DFT results

| Formula | System | Method | Remark | Saddle-point strain energy of the amorphous network during migration [eV] |
|---|---|---|---|---|
| an extra Be atom in amorphous Si3N4 | charge 0, mean over cells | r2SCAN | a learned potential made the glass | 4.34 |